DFT results

crystal & symmetry & case & functional & remark & E_surf [J m-2] \\
\hline
rhombohedral LaCuO3 & - & (11-20) surface & r²SCAN+rVV10 & - & 1.46 \\
monoclinic Cu2ZnSiTe2S2 & C2 & (100) surface & r2SCAN & may be polar & 0.87 \\